Simulation summary

With the Wannier-Mott model (on r2SCAN's masses and permittivity), we obtain for Cu3InCl6 (P31m, #157) an exciton binding energy Eb (Wannier–Mott model) of 0.385 eV and a Wannier exciton Bohr radius aX of 4.5 Å.
Calculations on Ba2TiPoO6 (Fm-3m, #225) with the Wannier-Mott model (on r2SCAN's masses and permittivity) yield an exciton binding energy Eb (Wannier–Mott model) of 0.111 eV and a Wannier exciton Bohr radius aX of 10.9 Å.
With the Wannier-Mott model (on r2SCAN's masses and permittivity), we obtain for GaGeO2(PO4) (P1, #1) an exciton binding energy Eb (Wannier–Mott model) of 0.791 eV and a Wannier exciton Bohr radius aX of 3.3 Å.
With the Wannier-Mott model (on r2SCAN's masses and permittivity), we obtain for HgZnAsO4 (P-1, #2) an exciton binding energy Eb (Wannier–Mott model) of 0.469 eV and a Wannier exciton Bohr radius aX of 3.8 Å.
Calculations on wulfenite (PbMoO4) (I41/a) with the Wannier-Mott model (on r2SCAN's masses and permittivity) yield an exciton binding energy Eb (Wannier–Mott model) of 0.354 eV and a Wannier exciton Bohr radius aX of 4.3 Å.
With the Wannier-Mott model (on r2SCAN's masses and permittivity), we obtain for sodium stannite (C2/c, #15) an exciton binding energy Eb (Wannier–Mott model) of 0.452 eV and a Wannier exciton Bohr radius aX of 3.9 Å.
Calculations on RbSnI3 (R3c) with the Wannier-Mott model (on r2SCAN's masses and permittivity) yield an exciton binding energy Eb (Wannier–Mott model) of 0.024 eV and a Wannier exciton Bohr radius aX of 45.4 Å.
Calculations on YGeSbO6 (P312, #149) with the Wannier-Mott model (on r2SCAN's masses and permittivity) yield an exciton binding energy Eb (Wannier–Mott model) of 0.513 eV and a Wannier exciton Bohr radius aX of 3.9 Å.
With the Wannier-Mott model (on r2SCAN's masses and permittivity), we obtain for KBaGeP2 (Fmmm, #69) an exciton binding energy Eb (Wannier–Mott model) of 0.135 eV and a Wannier exciton Bohr radius aX of 7.7 Å.
With the Wannier-Mott model (on r2SCAN's masses and permittivity), we obtain for Ra2CuSbF2 (P63/mmc) an exciton binding energy Eb (Wannier–Mott model) of 0.055 eV and a Wannier exciton Bohr radius aX of 20.3 Å.
With the Wannier-Mott model (on r2SCAN's masses and permittivity), we obtain for Tl3In2F7 (P312, #149) an exciton binding energy Eb (Wannier–Mott model) of 0.407 eV and a Wannier exciton Bohr radius aX of 5.3 Å.
With the Wannier-Mott model (on r2SCAN's masses and permittivity), we obtain for CsCuIn2S4 (I-4m2, #119) an exciton binding energy Eb (Wannier–Mott model) of 0.060 eV and a Wannier exciton Bohr radius aX of 20.3 Å.
Calculations on Na2Zn3As2Te (P63mc) with the Wannier-Mott model (on r2SCAN's masses and permittivity) yield an exciton binding energy Eb (Wannier–Mott model) of 0.011 eV and a Wannier exciton Bohr radius aX of 74.4 Å.
Calculations on Li2HgGeTe4 (I-4, #82) with the Wannier-Mott model (on r2SCAN's masses and permittivity) yield an exciton binding energy Eb (Wannier–Mott model) of 0.039 eV and a Wannier exciton Bohr radius aX of 24.4 Å.
With the Wannier-Mott model (on r2SCAN's masses and permittivity), we obtain for Ga(NH2)F2 (C2/m) an exciton binding energy Eb (Wannier–Mott model) of 0.971 eV and a Wannier exciton Bohr radius aX of 3.2 Å.
Calculations on K4H3(OH) (R3m, #160) with the Wannier-Mott model (on r2SCAN's masses and permittivity) yield an exciton binding energy Eb (Wannier–Mott model) of 0.876 eV and a Wannier exciton Bohr radius aX of 3.3 Å.